formula, symmetry, case, functional, remark, result
ZnBeSi2P4, #39, -, vdW-DF3-opt1, doubtful: the gap is so narrow that the bands may be crossed or inverted, calculated band gap 0.0 eV
Ir3FeHf2, #65, -0.75% axial strain in the [001] direction, r²SCAN, -, D(E) averaged from about 0.2 eV below to about 0.2 eV above EF 0.497 states/eV per atom; spin polarisation in the vicinity of the Fermi level -33.63 %; maximum spin magnetic moment on a single atom 2.711 μB
AlLuH6, #166, P = 6 GPa, optPBE-vdW, doubtful, harmonic mean of the directional hole effective masses 0.454 mₑ
MoPbSe4, #2, -, PET-OMat-S (machine-learned potential), doubtful: it relaxed to a cell whose proportions differ from the given one's by over 8%; without LO-TO splitting, maximum zone-center phonon frequency (no LO-TO splitting) 311 cm⁻¹